DFT results

We ran HSE06 on the Al_Zr–N_O complex in m-zirconium(IV) oxide (charge +3, spin 1/2, on the O site with 3 Zr at a mean 2.09 Å, about C1 symmetry, nucleus: Zr with 7 O at 2.07 to 2.31 Å, 3.23 Å from the atom with the most spin) and found that its e²qQ/h (⁹¹Zr) is -45.2 MHz, its asymmetry parameter of the electric-field-gradient (EFG) tensor is 0.13, its integrated spin magnetization in the atom's Voronoi volume is 0.012 electrons, its local s-channel spin population (PAW-sphere projection) is 0.003 electrons, its Np↑ − Np↓ in the atom's PAW sphere is 0.002 electrons and its d-orbital spin population in the atom's PAW sphere is 0.006 electrons.